Simulation summary

Within HSE06, a two-dimensional structure of Co<sub>2</sub>Te<sub>2</sub>ClBr (space group Pmm2, #25) (2 ML) is found to have an electronic density of states near the Fermi level (within about 0.2 eV) of 0.216 states/eV per atom and a maximum site-projected spin moment of 0.851 Bohr magnetons.
Within rev-vdW-DF2, a (010) slab of Hf<sub>3</sub>PTe<sub>3</sub> (space group P2<sub>1</sub>/m, #11) (9.6 Å thick film) is found to have an electronic density of states near the Fermi level (within about 0.2 eV) of 0.460 states/eV per atom.
Within r2SCAN, Ni<sub>3</sub>InBi (space group P-6m2, #187) is found to have an electronic density of states near the Fermi level (within about 0.2 eV) of 0.589 states/eV per atom.
Within PBEsol, the (10-10) surface of Hf3RhPd2Al3 (space group P-62m) (12.4 Å film) is found to have an electronic density of states near the Fermi level (within about 0.2 eV) of 0.716 states/eV per atom.
A (110) slab of TiRuRhAl (space group F-43m, #216) (6.4 Å thick film) was studied in r2SCAN, where its electronic density of states near the Fermi level (within about 0.2 eV) equals 0.603 states/eV per atom.
A (110) slab of Y<sub>4</sub>AgIn (space group P4/mmm, #123) (5.0 Å thick film) was studied in LDA, where its electronic density of states near the Fermi level (within about 0.2 eV) equals 1.634 states/eV per atom.
Within WC, Pt<sub>4</sub>Cu<sub>3</sub>Al<sub>3</sub> (space group P3m1, #156) is found to have an electronic density of states near the Fermi level (within about 0.2 eV) of 0.376 states/eV per atom.
A (001) slab of Rh<sub>2</sub>B (space group Pnnm, #58) (7.9 Å thick film) was studied in rev-vdW-DF2, where its electronic density of states near the Fermi level (within about 0.2 eV) equals 1.047 states/eV per atom.